| Crystal | Space group | Functional | Remark | Energy relative to the Cmc21 order with 33% unlike pairs [meV/atom] |
|---|---|---|---|---|
| Zn2MgO3 | No. 8 | PBEsol | doubtful: it includes the strain energy of another functional's geometry | -1.271 |